Computed values

Crystal	Case	Theory	Remark	Lower bound on the orders of magnitude by which uptake is faster on Cu(111) than on SiOCH at 150 °C	Lower bound on the orders of magnitude by which uptake is faster on Cu(111) than on SiOCH at 250 °C	Orders of magnitude by which uptake on Cu(111) is faster than on SiOCH at 150 °C, upper limit	Orders of magnitude by which uptake on Cu(111) is faster than on SiOCH at 250 °C, upper limit
clean Cu(111) vs. methylated amorphous SiO2 as a proxy for SiOCH, with Si-CH3 and OH densities of 2.8 and 1.4 nm⁻²	initial uptake of bis(ethylcyclopentadienyl)ruthenium after the inhibitor 1-octanethiol (100 Pa; a layer with a one-molecule gap in each cell wherever it stays), gas-phase precursor at a pressure of 10 Pa	transition-state theory on optB88-vdW//r2SCAN+rVV10 (no better than guessing on published processes)	r2SCAN+rVV10 missed its lab check on sticking probabilities; first steps on ideal surfaces, not a film's selectivity; one patch of a glass that a learned potential made; the limits are for a further step that takes 1 s or no time; the slab may have a lower form; this approach missed its lab check on selectivity; uptake on Cu(111) is rough; uptake on SiOCH may be too high	-26.6	-19.3	-6.1	-5.7